Computed values

Task: estimate the DFT (LDA) result for a neutral vanadium self-interstitial in Ca$_2$VN$_3$ in #36 (36-atom supercell).
Answer: total spin magnetic moment of the cell 1 μB and maximum spin magnetic moment on a single atom 0.648 μB

Q: What does DFT-PBEsol give for Zn substituting for Co in MnCo2Sn in Fm-3m (1 in 16) (remark: doubtful)?
A: The total spin magnetic moment of the cell is 39.1 μB.

Task: estimate the DFT-PBEsol result for S substituting for Br (S$_{Br}$) in RhTe$_6$Br$_3$ in #167 (sublattice concentration 1/12) (remark: doubtful: the moment doesn't fit the electron count, so bands are partly filled on this k-mesh).
Answer: total spin magnetic moment of the cell 0.562 μB and maximum spin magnetic moment on a single atom 0.103 μB

Task: estimate the DFT-PBEsol result for Ge substituting for N (Ge$_{N}$) in Hf$_2$N$_2$Se in #194 (sublattice concentration 1/16) (remark: doubtful).
Answer: total spin magnetic moment of the cell 0.220 μB and maximum spin magnetic moment on a single atom 0.040 μB

Task: estimate the PBEsol+SOC result for Ce substituting for La (Ce$_{La}$) in LaIrH$_6$ in #166 (sublattice concentration 1/4) (remark: doubtful).
Answer: total spin magnetic moment of the cell 0.945 μB and maximum spin magnetic moment on a single atom 0.887 μB

Task: estimate the DFT-r2SCAN result for a neutral O vacancy (site 2 of 3) in La2ScFeO6 in P-1 (30-atom cell) (remark: not the ground state).
Answer: total spin magnetic moment of the cell 13 μB and maximum spin magnetic moment on a single atom 3.823 μB

Q: What does MS1 give for a neutral vacant Cd site (Va$_{Cd}$) in pyrite-type cadmium peroxide (24-atom supercell) (remark: doubtful: the moment doesn't fit the electron count, so bands are partly filled on this k-mesh)?
A: The total spin magnetic moment of the cell is 1.776 μB and the maximum spin magnetic moment on a single atom is 0.126 μB.

Q: What does r2SCAN+rVV10 give for a neutral vacant I site (Va$_{I}$) in Rb$_2$MnI$_6$ in #225 (36-atom supercell)?
A: The total spin magnetic moment of the cell is 13 μB and the maximum spin magnetic moment on a single atom is 4.058 μB.

Task: estimate the DFT-r2SCAN result for Cu substituting for Fe (Cu$_{Fe}$) (4-fold site) in parahibbingite (H$_3$Fe$_2$O$_3$Cl) (sublattice concentration 1/8).
Answer: total spin magnetic moment of the cell 29 μB and maximum spin magnetic moment on a single atom 3.684 μB

Task: estimate the DFT-r2SCAN result for a neutral W vacancy in Ca2CoWO6 in P21/c (40-atom cell).
Answer: total spin magnetic moment of the cell 14 μB and maximum spin magnetic moment on a single atom 2.881 μB

Q: What does r2SCAN+rVV10 give for Mg substituting for Li (Mg$_{Li}$) in layered LiRhO$_2$ (sublattice concentration 1/13) (remark: doubtful)?
A: The total spin magnetic moment of the cell is 0.926 μB.

Task: estimate the DFT-PBEsol result for Fe substituting for Cd (Fe$_{Cd}$) in zinc blende cadmium telluride in #216 (sublattice concentration 1/16).
Answer: total spin magnetic moment of the cell 4 μB and maximum spin magnetic moment on a single atom 3.007 μB

Q: What does r2SCAN+rVV10 give for Ni substituting for Hg (Ni$_{Hg}$) in stannite Cu$_2$HgSnS$_4$ (sublattice concentration 1/4) (remark: doubtful: the moment doesn't fit the electron count, so bands are partly filled on this k-mesh)?
A: The total spin magnetic moment of the cell is 1.778 μB and the maximum spin magnetic moment on a single atom is 1.081 μB.

Q: What does rVV10 give for a neutral vacant F site (Va$_{F}$) in CaMgPO$_4$F in #15 (32-atom supercell)?
A: The total spin magnetic moment of the cell is 1 μB and the maximum spin magnetic moment on a single atom is 0.061 μB.

Task: estimate the DFT-r2SCAN result for Sc substituting for Hf (Sc$_{Hf}$) in BaB$_2$HfO$_6$ in #148 (sublattice concentration 1/4).
Answer: total spin magnetic moment of the cell 0.999 μB and maximum spin magnetic moment on a single atom 0.078 μB

Task: estimate the DFT-HSE06 result for Ti substituting for Ru (Ti$_{Ru}$) (site 1 of 3) in Ru$_2$Ge$_3$ in #116 (sublattice concentration 1/16) (remark: doubtful: the moment doesn't fit the electron count, so bands are partly filled on this k-mesh).
Answer: total spin magnetic moment of the cell 1.501 μB and maximum spin magnetic moment on a single atom 0.638 μB